According to PBEsol ΔSCF on r2SCAN+rVV10 geometries, a surface Ru atom (bonded to O and 9 Ru, and to N of the adsorbate; 1.1 Å below the adsorbate-free surface's top heavy atom; one of 2 alike) beside adsorbed atomic N on Ru(0001) slab with an ordered (2×2) overlayer of O adatoms in threefold hcp positions (¼ monolayer) (coverage 0.99 per nm²) has a Ru 3d5/2 BE (vs. E<sub>F</sub>, one-point calibration to experiment) of 280.25 eV and a Ru 3d5/2 binding energy shift relative to the substrate peak of 0.26 eV.